{"formula": "an isolated pair of neutral Re and Bi atoms", "case": "lowest electronic state found, classical scattering by the repulsive part of the potential, by centre-of-mass energy", "xc": "scalar-relativistic LDA", "remark": "not checked against measurements", "transport cross section at 100 eV [Å²]": 6.03, "transport cross section at 300 eV [Å²]": 3.98, "transport cross section at 1000 eV [Å²]": 2.34, "transport cross section at 3000 eV [Å²]": 1.36}
{"formula": "an isolated pair of neutral Sc and I atoms", "case": "lowest electronic state found, classical scattering by the repulsive part of the potential, by centre-of-mass energy", "xc": "scalar-relativistic PBE0", "remark": "not checked against measurements", "transport cross section at 100 eV [Å²]": 4.98, "transport cross section at 300 eV [Å²]": 2.96, "transport cross section at 1000 eV [Å²]": 1.48, "transport cross section at 3000 eV [Å²]": 0.742}
{"formula": "single gas-phase pair of neutral P and Nb atoms", "case": "lowest electronic state found, classical scattering by the repulsive part of the potential, by centre-of-mass energy", "xc": "scalar-relativistic CCSD(T)", "remark": "not checked against measurements; less sure, as one determinant describes the pair poorly", "transport cross section at 100 eV [Å²]": 3.85, "transport cross section at 300 eV [Å²]": 2.32, "transport cross section at 1000 eV [Å²]": 1.13, "transport cross section at 3000 eV [Å²]": 0.542}
{"formula": "single gas-phase pair of neutral Ti and Cs atoms", "case": "lowest electronic state found, classical scattering by the repulsive part of the potential, by centre-of-mass energy", "xc": "scalar-relativistic r2SCAN", "remark": "not checked against measurements", "transport cross section at 100 eV [Å²]": 4.89, "transport cross section at 300 eV [Å²]": 2.95, "transport cross section at 1000 eV [Å²]": 1.49, "transport cross section at 3000 eV [Å²]": 0.765}
{"formula": "single gas-phase pair of neutral Cl and Ti atoms", "case": "lowest electronic state found, classical scattering by the repulsive part of the potential, by centre-of-mass energy", "xc": "scalar-relativistic LDA", "remark": "not checked against measurements", "transport cross section at 100 eV [Å²]": 3.20, "transport cross section at 300 eV [Å²]": 1.91, "transport cross section at 1000 eV [Å²]": 0.909, "transport cross section at 3000 eV [Å²]": 0.405}
{"formula": "single gas-phase pair of neutral Ni and Nb atoms", "case": "lowest electronic state found, classical scattering by the repulsive part of the potential, by centre-of-mass energy", "xc": "scalar-relativistic r2SCAN", "remark": "not checked against measurements", "transport cross section at 100 eV [Å²]": 3.67, "transport cross section at 300 eV [Å²]": 2.37, "transport cross section at 1000 eV [Å²]": 1.36, "transport cross section at 3000 eV [Å²]": 0.730}
{"formula": "single gas-phase pair of neutral Mg and Cl atoms", "case": "lowest electronic state found, classical scattering by the repulsive part of the potential, by centre-of-mass energy", "xc": "scalar-relativistic r2SCAN", "remark": "not checked against measurements", "transport cross section at 100 eV [Å²]": 2.86, "transport cross section at 300 eV [Å²]": 1.49, "transport cross section at 1000 eV [Å²]": 0.686, "transport cross section at 3000 eV [Å²]": 0.275}
{"formula": "single gas-phase pair of neutral Be and Mg atoms", "case": "lowest electronic state found, classical scattering by the repulsive part of the potential, by centre-of-mass energy", "xc": "scalar-relativistic LDA", "remark": "not checked against measurements", "transport cross section at 100 eV [Å²]": 1.45, "transport cross section at 300 eV [Å²]": 0.695, "transport cross section at 1000 eV [Å²]": 0.244, "transport cross section at 3000 eV [Å²]": 0.0761}